First-principles data

4H-silicon carbide, Pt_Si defect, 4H polytype, charge +1, spin 1/2, on the hexagonal site of Si, about Cs symmetry, nucleus: Si with 4 C at 1.86 to 1.88 Å, 3.15 Å from the atom with the most spin by r²SCAN on HSE06 geometries (remark: the isotropic part lacks core polarization) → isotropic ²⁹Si hyperfine parameter A_iso 12.8 MHz, anisotropic ²⁹Si hyperfine constant b (A∥ = a + 2b) -0.72 MHz
diamond cubic Si (Fd-3m), C on Si's site next to Te on Si's site, charge +1, spin 1/2, about C3v symmetry, nucleus: Si with 4 Si at 2.35 to 2.36 Å, 3.35 Å from the atom with the most spin, mean of 3 alike by r²SCAN on HSE06 geometries (remark: sensitive to the k-mesh; the isotropic part lacks core polarization) → isotropic ²⁹Si hyperfine parameter A_iso -29.6 MHz, anisotropic ²⁹Si hyperfine constant b (A∥ = a + 2b) -4.06 MHz
beta-silicon nitride, Pb_Si defect, charge -1, spin 1/2, about Cs symmetry, nucleus: Si with 4 N at 1.65 to 1.76 Å, 3.04 Å from the atom with the most spin, mean of 2 alike by DD-PBE0 on HSE06 geometries (remark: this charge is never the stable one; the isotropic part lacks core polarization) → isotropic ²⁹Si hyperfine parameter A_iso 8.44 MHz, anisotropic ²⁹Si hyperfine constant b (A∥ = a + 2b) -0.73 MHz